We ran DFT-r2SCAN on Sc2S3(0 1 0) [C2/m] (top layer ScS2, then Sc2S2, from the bulk band edges) and found that its electron affinity is 4.32 eV.

We ran DFT-r2SCAN on Sc5As2Se(1 0 0) [Pnma] (top layer a half layer of Sc, then Se, 2 Sc, 2 As, Sc, Sc, Sc, Sc, 2 As, 2 Sc, Se, 2 Sc and Se) and found that its surface energy σ is 1.18 J/m².

We ran DFT-r2SCAN on La3BeInS7(10-10) [P63] (top layer a half layer of In, then S) and found that its computed surface gap is 2.05 eV.

When brannerite-type MgV2O6(0 1 0) (top layer MgV2O6, then MgV2O6, from the bulk band edges) is calculated with DFT-HSE06, the IP is 8.25 eV.

We ran r2SCAN with HSE06 band edges on Li on Sr's site in SrSnSi3O9 [P-6c2] (in the growth that favours it most) (remark: further charges may be stable) and found that its defect formation energy at the valence band maximum (q = 0) is 2.50 eV and its defect formation energy at the valence band maximum (q = -1) is 4.18 eV.

We ran r2SCAN with HSE06 band edges on a Gd(Li) center in LiTaO3 [Pnma] (remark: further charges may be stable) and found that its number of unpaired electrons outside 4f shells in charge state +2 is 0.00 and its number of unpaired electrons outside 4f shells in charge state +1 is 1.

When ZnInGaTeSe3(0 0 1) [P1] (top layer a half layer of Te, then Se) is calculated with r2SCAN+rVV10, the work function φ is 5.31 eV.

When a P(S) center in I-Cu2WS4 is calculated with r2SCAN+rVV10 with HSE06 band edges, the unpaired electron count at charge +1 is 0.00, the unpaired electron count at charge 0 is 1 and the unpaired electron count at charge -1 is 0.00.

We ran DFT-r2SCAN on BaMn3(PO4)3(1 1 0) [Imma] (top layer a half layer of Mn, then O) and found that its scalar surface stress ½ Tr f (positive if tensile) is 0.5 N/m.

When a F(O) center in Zn2As2O7 [C2/c] (site 8f at 0.05 0.35 0.44) is calculated with DFT-HSE06, the trap level E_t − E_v (1-/1+) is 2.76 eV and the trap depth E_c − E_t (1-/1+) is 1.43 eV.

When the (110) surface of TiFeCoGa [F-43m] (ending in TiFeCoGa over TiFeCoGa) is calculated with DFT-r2SCAN, the scalar surface stress ½ Tr f (positive if tensile) is 3.0 N/m.

When PdGe2(1 1 0) [Fm-3m] (top layer PdGe2, then PdGe2) is calculated with DFT-r2SCAN, the work function φ is 4.65 eV.